Simulation summary

r²SCAN gives RbTiCdAs2 in Imma a ΔHf of -0.66 eV atom⁻¹.

r²SCAN predicts that TiIn2Sn intermetallic in I4/mmm has a crystal density of 7.71 g/cm^3, a decomposition energy ΔEd (compound minus competing phases) of 159 meV/atom, an atomization energy per atom of 3.24 eV atom⁻¹ and a N(EF) of 0.56 per eV per atom.

HSE gives Ba3Ti2S6 in I4/mmm a maximum local magnetic moment of 0.75 μB, a net magnetization of 0.00 T and an energy of the lowest non-ferromagnetic order relative to the ferromagnetic state of -22 meV per magnetic atom.

r²SCAN gives Sc5Ge2 (scandium germanide) in P4/mmm a net spin moment of 0.00 Bohr magnetons per atom.

r²SCAN predicts that LiFe2Ge in Pmmn has a shear modulus of elasticity of 44 GPa and an E of 113 GPa.

HSE gives Nb2O3 (niobium oxide) in R-3c a calculated electronic band gap of 0.00 eV.

r²SCAN+rVV10 gives Cs2Ba3Bi4 intermetallic in Pnma a shear modulus of elasticity of 12 GPa and an E of 31 GPa.

r²SCAN gives ScIn5O4 (scandium indium oxide) in P-3m1 a ΔHf of -1.68 eV atom⁻¹.

r²SCAN fit to orders, Monte Carlo predicts that CuCr4VS8 (copper chromium vanadium sulfide) in F-43m (transition: Curie) has a Curie point from a fit to magnetic orderings of 261 K.

r²SCAN predicts that Mg3O6Te in R-3 has a shear modulus of elasticity of 77 GPa and an E of 194 GPa.

r²SCAN+U predicts that VO2 in P4/nmm has a maximum local magnetic moment of 0.70 μB, a net magnetization of 0.00 T and an energy of the lowest non-ferromagnetic order relative to the ferromagnetic state of -25 meV per magnetic atom.

r²SCAN predicts that CuW2O6 (copper tungsten oxide) in P1 has a net spin moment of 0.00 Bohr magnetons per atom.

r²SCAN predicts that MgSnN2 in Pna21 has a net spin moment of 0.00 Bohr magnetons per atom.

HSEsol gives Cs5Bi3Br10F4 in Fm-3m a net spin moment of 0.00 Bohr magnetons per atom.

r²SCAN gives F10HN3O16P2Zr4 in P1 a crystal density of 2.44 g/cm^3 and a decomposition energy ΔEd (compound minus competing phases) of 81 meV/atom.

r²SCAN predicts that MoNi4P in Pm has a ΔHf of -0.28 eV atom⁻¹.

r²SCAN+rVV10 predicts that the (110) facet of In2BiSb (indium bismuth antimonide) in Cmmm has a surface energy of 0.27 J/m2.

HSE gives AuHfTiO5 (gold hafnium titanium oxide) in P-1 an average volume per atom of 12.8 Å³ per atom.

r²SCAN+rVV10 predicts that Fe2CuAuP2 (iron copper gold phosphide) in Cm has a ΔHf of -0.22 eV atom⁻¹.

r²SCAN+rVV10 predicts that BiInNbTe5 (bismuth indium niobium telluride) in P1 has a net spin moment of 0.00 Bohr magnetons per atom.

r²SCAN predicts that Th2Rh2Ga intermetallic in Immm has a shear modulus of elasticity of 34.4 GPa and an E of 94.6 GPa.

r²SCAN predicts that VCr3Al2 intermetallic in P4mm has a net spin moment of 0.07 Bohr magnetons per atom.

HSE predicts that Cs2MgTe2 in P-4m2 has a calculated electronic band gap of 2.00 eV.

G0W0 with the Bethe-Salpeter equation (from r²SCAN) predicts that F12MgSi2Sr in P-3 has a calculated optical gap E_opt from G_0W_0 plus the Bethe-Salpeter equation of 11.54 eV, a lowest direct exciton energy (G0W0+BSE) of 11.58 eV and a calculated exciton binding energy included in the optical gap of 1.64 eV.

r²SCAN+U predicts that AgCoO6Se2 in R3 has a crystal density of 5.37 g/cm^3 and a decomposition energy ΔEd (compound minus competing phases) of 101 meV/atom.

r²SCAN+U gives MnNbO3 (manganese niobium oxide) in P-1 a ΔHf of -2.54 eV atom⁻¹.

r²SCAN+U+rVV10 gives Cr2GeO5 in P-1 a crystal density of 5.10 g/cm^3 and a decomposition energy ΔEd (compound minus competing phases) of 13 meV/atom.

r²SCAN gives Th2TaOs5B2O2 in I4/mmm (remark: the magnetic order is undecided) a net spin moment of 0.04 Bohr magnetons per atom.

r²SCAN+U+rVV10 gives CrO7RuSb in P1 a crystal density of 5.59 g/cm^3, a decomposition energy ΔEd (compound minus competing phases) of 42 meV/atom and a N(EF) of 0.11 per eV per atom.

r²SCAN+rVV10 predicts that HgBeSe2 (mercury beryllium selenide) in P42/m has a ΔHf of -0.49 eV atom⁻¹.

r²SCAN gives Ca3ZrO5 (calcium zirconium oxide) in Pmc21 (no spin) an average volume per atom of 13.6 Å³ per atom.

r²SCAN gives Cr2InSi in P4/nmm a maximum local magnetic moment of 2.35 μB, a net magnetization of 0.00 T and a spin polarization ratio at the Fermi energy (absolute value) of 0.00 %.